With r²SCAN, we obtain for a vacancy–zirconium defect pair (V_In–Zr_In) in c-In2O3 (remark: the host may rearrange around Zr_In–v_In(+1)) a transition level above valence band (+1/-2) of 0.97 eV.
Calculations on Zn vacancy in CuZn3InS5 (P1) (site 1a at 0.99 0.4 0.79) with r²SCAN with HSE06 band edges (remark: further charges may be stable) yield a unpaired electrons (charge 0) of 0.00, a unpaired electrons (charge -1) of 1 and a unpaired electrons (charge -2) of 0.00.
Calculations on an yttrium-for-cadmium substitution in CdInPSe (R3m, No. 160) (growth conditions giving the lowest defect formation energy) with r²SCAN+rVV10 with HSE06 band edges yield a formation energy with Fermi level at valence band top (charge +1) of 0.17 eV and a formation energy with Fermi level at valence band top (charge 0) of 1.52 eV.
Calculations on an electron trapped by its own lattice distortion in CMgN2 (R-3m, No. 166) with r²SCAN yield a trapping energy of 0.82 eV, a level below conduction band of 3.19 eV and a distortion energy of 2.37 eV.
Calculations on a selenium-for-iodine substitution in I3Rb (Pnma, No. 62) (Wyckoff position 4c at (0.13, 0.25, 0.54)) with r²SCAN+rVV10 with HSE06 band edges yield a zero phonon line (electron capture at charge 0) of 1.53 eV, a relaxation energy (electron capture at charge 0) of 0.65 eV, a mean phonon energy (electron capture at charge 0) of 11 meV, a lower bound on the Huang Rhys factor (electron capture at charge 0) of 59.9, a classical barrier to nonradiative capture (electron capture at charge 0) of 0.30 eV and an emission peak if radiative (electron capture at charge 0) of 0.89 eV.
With HSE, we obtain for a lanthanum–aluminum defect pair (La_Zr–Al_Zr) in monoclinic O2Zr (P2_1/c, No. 14) (remark: the host may rearrange around Al_Zr–La_Zr(0); shallow levels aren't counted) a highest stable charge of 0 e.
With r²SCAN, we obtain for a (20-1)-oriented Cu6S8Se4Sn3Zn3 surface (Cm, No. 8) (Cu4Se3S (out of Cu6Se4S2) termination above Zn3Sn3S6, from the bulk band edges) an electron affinity of 5.22 eV.
Calculations on a random mixed crystal of Cu2Zn0.25Fe0.75SnS4 (I-42m, No. 121) with r²SCAN yield an energy of formation of -0.50 eV per atom.
With DD-RSH-CAM, we obtain for N on O's site in Ba2YTaO6 (I4/m) (site 4e at 0 0 0.26) (remark: further charges may be stable) a transition level above valence band (+3/+2) of 1.73 eV, a transition level below conduction band (+3/+2) of 4.59 eV, a transition level above valence band (+2/+1) of 2.54 eV, a transition level below conduction band (+2/+1) of 3.78 eV, a transition level above valence band (+1/0) of 2.56 eV and a transition level below conduction band (+1/0) of 3.76 eV.
Calculations on LaO14P5 (P2_1/c, No. 14) with r²SCAN yield an energy of formation of -2.54 eV per atom.
With r²SCAN, we obtain for a dilute C solute on O's site in NbO (Pm-3m) a heat of solution at saturation of 1.19 eV, a change of volume of 2.2 Å³ per solute atom and a strongest binding with a neighbouring vacancy of -0.16 eV.
Calculations on Si vacancy in α-quartz SiO2 (P3221) with PBE0 (remark: the host may rearrange around v_Si(-2)) yield a transition level above valence band (0/-2) of 4.66 eV.
Calculations on a (001)-oriented Br5Te4U surface (P-1, No. 2) (Br termination above Te) with r²SCAN+rVV10 yield a surface energy of 0.14 J/m².
With RPA+ on HSE06's orbitals, we obtain for P migration by the vacancy mechanism in BN (hexagonal, on N's site, paired with a vacancy of N, charge +1) (remark: r2SCAN's value in the smaller cell, where this and the later corrections are taken, differs from the larger cell's by 0.21 eV; this method missed its lab check) a migration barrier (within the (0 0 1) plane) of 5.29 eV.
With HSE, we obtain for a magnesium-for-aluminum substitution in theta-Al2O3 (remark: shallow levels aren't counted) a highest stable charge of 1 e and a lowest stable charge of -1 e.
Calculations on a (100)-oriented Cl2Cu2O6Se2Sr surface (P2_1, No. 4) (O termination above SrSeCl, from the bulk band edges) with r²SCAN yield an ionization potential of 6.88 eV.
With r²SCAN with HSE06 band edges, we obtain for a fluorine-for-tellurium substitution in AsRuTe (P2_1/c, No. 14) (growth conditions giving the lowest defect formation energy) (remark: further charges may be stable) a formation energy with Fermi level in mid gap of 1.78 eV.
Calculations on a (101)-oriented AlPdYb surface (Pnma, No. 62) (YbPd termination above Yb) with r²SCAN yield an outer atoms move out from slab middle (Yb) of 0.01 Å and an outer atoms move out from slab middle (Pd) of -0.20 Å.
With HSE, we obtain for a sodium–sodium defect pair (Na_Zn–Na_Zn) in sphalerite (SZn) a metastable transition level above valence band (0/-1) of 1.27 eV, a metastable transition level below conduction band (0/-1) of 2.11 eV, a metastable transition level above valence band (-1/-2) of 0.82 eV and a metastable transition level below conduction band (-1/-2) of 2.56 eV.
Calculations on a (10-11)-oriented Si7Zr10 surface (P-31m, No. 162) (Zr termination above Si) with r²SCAN yield a work function of 3.45 eV.
With r²SCAN, we obtain for a neutral phosphorus-site vacancy in CaP (P-62m, No. 189) (4h site at (1/3, 2/3, 0.2), P-rich conditions) a unrelaxed formation energy of 2.77 eV.
Calculations on a tin-for-indium substitution in BiGaIn2S6 (P2_1/m, No. 11) (Wyckoff position 2e at (0.45, 0.25, 0.36)) with r²SCAN+rVV10 with HSE06 band edges yield a unpaired electrons (charge +1) of 0.00, a unpaired electrons (charge 0) of 1 and a unpaired electrons (charge -1) of 0.00.
With r²SCAN with HSE06 band edges, we obtain for an arsenic-on-magnesium antisite defect in AsMg2N3 (Cmc2_1, No. 36) (remark: further charges may be stable) a unpaired electrons (charge +3) of 0.00, a unpaired electrons (charge +1) of 0.00, a unpaired electrons (charge 0) of 1 and a unpaired electrons (charge -1) of 0.00.
Calculations on a nitrogen–aluminum defect pair (N_O–Al_Ga) in β-Ga2O3 (C2/m, No. 12) with r²SCAN (remark: Al_Ga–N_O(+4) has rearranged away from the named sites; Al_Ga–N_O(+3) has rearranged away from the named sites; the host may rearrange around Al_Ga–N_O(+4)) yield a transition level above valence band (+4/+3) of 0.18 eV.